Computed values

formula & symmetry & case & theory & remark & result \\
\hline
B$_2$CrV & Amm2 & under an applied pressure of 10 GPa & r²SCAN+rVV10 & - & density of states N(E) averaged over approximately E$_F$ ± 0.2 eV 0.497 states/eV per atom; Fermi velocity averaged over the Fermi surface 3.812 10⁵ m/s \\
ScTiNi4Al2 & P4/mmm & - & r2SCAN meta-GGA & - & density of states N(E) averaged over approximately E$_F$ ± 0.2 eV 0.625 states/eV per atom \\
Pt2Se3Te & P3m1 & -1% uniaxial strain along [1-100] & HSE06+D3(BJ) & - & density of states N(E) averaged over approximately E$_F$ ± 0.2 eV 0.215 states/eV per atom; elastic strain energy 0.953 meV per atom; tension-positive uniaxial stress -1.497 GPa \\
CuLi$_2$ & P4/mmm & - & optB86b-vdW & - & density of states N(E) averaged over approximately E$_F$ ± 0.2 eV 0.357 states/eV per atom \\
Ga$_2$MnNi$_3$ & P$\bar{3}$m1 & +0.75% (0001) biaxial strain & HSEsol & - & density of states N(E) averaged over approximately E$_F$ ± 0.2 eV 0.362 states/eV per atom; spin polarization P close to the Fermi level -36.86 %; largest local spin magnetic moment μ$_{spin}$ 4.127 μB \\
HfCu3S4 & P-43m & - & SCAN & - & density of states N(E) averaged over approximately E$_F$ ± 0.2 eV 1.024 states/eV per atom \\
TaAg2Ga3 & P4mm & - & WC & doubtful & density of states N(E) averaged over approximately E$_F$ ± 0.2 eV 0.432 states/eV per atom \\
Ti5ZnAl4 & P4/mmm & - & r2SCAN meta-GGA & - & density of states N(E) averaged over approximately E$_F$ ± 0.2 eV 0.861 states/eV per atom \\
AgCoRu & I4mm & - & TPSS & - & density of states N(E) averaged over approximately E$_F$ ± 0.2 eV 1.145 states/eV per atom; Fermi velocity averaged over the Fermi surface 2.875 10⁵ m/s; spin polarization P close to the Fermi level -2.81 %; largest local spin magnetic moment μ$_{spin}$ 1.127 μB \\
TaTiN2 & Pmn21 & on the lattice of TaWN2 & HSE12s+SOC & - & density of states N(E) averaged over approximately E$_F$ ± 0.2 eV 0.396 states/eV per atom \\
SrIrCuZn & R3m & - & DFT (PBEsol) & - & density of states N(E) averaged over approximately E$_F$ ± 0.2 eV 0.449 states/eV per atom; Fermi velocity averaged over the Fermi surface 4.785 10⁵ m/s \\
MgTiIrZn & F-43m & - & HSE06 hybrid DFT & - & density of states N(E) averaged over approximately E$_F$ ± 0.2 eV 0.578 states/eV per atom; Fermi velocity averaged over the Fermi surface 4.275 10⁵ m/s; isotropic shear modulus μ (Hill approximation) 51.58 GPa; VRH-averaged elastic modulus E 138.6 GPa; elastic constant C$_{11}$ 185.1 GPa; elastic constant C$_{12}$ 129.3 GPa \\
AgGaZr & P$\bar{6}$m2 & lattice parameters set to ZrAgAl values & r2SCAN meta-GGA & - & density of states N(E) averaged over approximately E$_F$ ± 0.2 eV 0.592 states/eV per atom; Fermi velocity averaged over the Fermi surface 4.090 10⁵ m/s; polarization-averaged intraband plasma energy 3.970 eV; intraband plasma energy for polarisation parallel to the basal plane 3.286 eV; Drude plasma energy ħω_p along the c axis 5.068 eV; directionally averaged resistivity–mean free path product 14.82 10⁻¹⁶ Ω m² \\
Pt6CdAg3 & Pm & +1.5% biaxial strain in the (010) plane & WC & - & density of states N(E) averaged over approximately E$_F$ ± 0.2 eV 0.643 states/eV per atom \\
AsAuSn & P3m1 & - & DFT (PBEsol) & - & density of states N(E) averaged over approximately E$_F$ ± 0.2 eV 0.458 states/eV per atom; isotropic shear modulus μ (Hill approximation) 24.39 GPa; VRH-averaged elastic modulus E 66.57 GPa; elastic constant C$_{11}$ 105.2 GPa; elastic constant C$_{12}$ 57.33 GPa; elastic constant C$_{13}$ 77.90 GPa \\
AgPt & R$\bar{3}$m & lattice parameters set to PtPd values & r²SCAN+rVV10 & - & density of states N(E) averaged over approximately E$_F$ ± 0.2 eV 0.345 states/eV per atom; Fermi velocity averaged over the Fermi surface 9.379 10⁵ m/s \\
CNb$_2$Si & Pmm2 & lattice parameters set to W$_2$CSi values & LAK & - & density of states N(E) averaged over approximately E$_F$ ± 0.2 eV 0.586 states/eV per atom; Fermi velocity averaged over the Fermi surface 3.307 10⁵ m/s \\
CdPd$_2$Pt & P4/mmm & - & r2SCAN meta-GGA & - & density of states N(E) averaged over approximately E$_F$ ± 0.2 eV 0.818 states/eV per atom; Fermi velocity averaged over the Fermi surface 3.935 10⁵ m/s \\
PdNiGe & P4/nmm & -0.75% biaxial strain in the (110) plane & rev-vdW-DF2 & - & density of states N(E) averaged over approximately E$_F$ ± 0.2 eV 0.168 states/eV per atom \\
MgTe$_5$Zn$_4$ & R$\bar{3}$m & - & optB86b-vdW+U & - & density of states N(E) averaged over approximately E$_F$ ± 0.2 eV 0.376 states/eV per atom \\
GeMn$_2$ & P6$_3$/mmc & +0.5% (0001) biaxial strain & r²SCAN+rVV10 & - & density of states N(E) averaged over approximately E$_F$ ± 0.2 eV 0.495 states/eV per atom; spin polarization P close to the Fermi level -20.81 %; largest local spin magnetic moment μ$_{spin}$ 3.450 μB; elastic strain energy 0.734 meV per atom; mean in-plane stress (negative in compression) 1.438 GPa \\
As$_2$Co$_2$Zr & I4/mmm & - & DFT (PBEsol) & - & density of states N(E) averaged over approximately E$_F$ ± 0.2 eV 0.482 states/eV per atom; spin polarization P close to the Fermi level -8.63 %; isotropic shear modulus μ (Hill approximation) 52.61 GPa; VRH-averaged elastic modulus E 143.2 GPa; elastic constant C$_{11}$ 267.9 GPa; elastic constant C$_{12}$ 103.3 GPa \\
Y$_2$Zn & P4/mmm & - & DFT (PBEsol) & - & density of states N(E) averaged over approximately E$_F$ ± 0.2 eV 1.184 states/eV per atom; isotropic shear modulus μ (Hill approximation) 29.48 GPa; VRH-averaged elastic modulus E 74.69 GPa; elastic constant C$_{11}$ 87.68 GPa; elastic constant C$_{12}$ 35.81 GPa; elastic constant C$_{13}$ 40.67 GPa \\
Al$_5$N$_4$P & Imm2 & - & r2SCAN meta-GGA & - & density of states N(E) averaged over approximately E$_F$ ± 0.2 eV 0.039 states/eV per atom \\
AsCo$_5$ & Cmmm & - & DFT (PBEsol) & - & density of states N(E) averaged over approximately E$_F$ ± 0.2 eV 1.014 states/eV per atom; spin polarization P close to the Fermi level -37.54 %; largest local spin magnetic moment μ$_{spin}$ 1.453 μB \\
AlCuNiZr & F$\bar{4}$3m & -0.75% (001) biaxial strain & DFT-LDA & - & density of states N(E) averaged over approximately E$_F$ ± 0.2 eV 0.450 states/eV per atom; Fermi velocity averaged over the Fermi surface 3.772 10⁵ m/s \\
hafnium indium carbide MAX phase & - & under an applied pressure of 16 GPa & DFT-LDA & - & density of states N(E) averaged over approximately E$_F$ ± 0.2 eV 0.242 states/eV per atom \\
Ba$_2$GePd & R3m & - & r²SCAN+rVV10 & - & density of states N(E) averaged over approximately E$_F$ ± 0.2 eV 0.536 states/eV per atom; Fermi velocity averaged over the Fermi surface 3.374 10⁵ m/s \\
Ag$_5$Sc & P4/mmm & - & r²SCAN+rVV10 & - & density of states N(E) averaged over approximately E$_F$ ± 0.2 eV 0.399 states/eV per atom \\
AgGa7 & Fm-3m & - & DFT-LDA & - & density of states N(E) averaged over approximately E$_F$ ± 0.2 eV 0.320 states/eV per atom \\
HfNb$_4$ & R$\bar{3}$m & lattice parameters set to TiNb$_4$ values & HSE06 hybrid DFT & - & density of states N(E) averaged over approximately E$_F$ ± 0.2 eV 1.071 states/eV per atom \\
Cu3AsS2Se2 & C2 & - & r²SCAN+D3(BJ)-ATM & - & density of states N(E) averaged over approximately E$_F$ ± 0.2 eV 0.153 states/eV per atom \\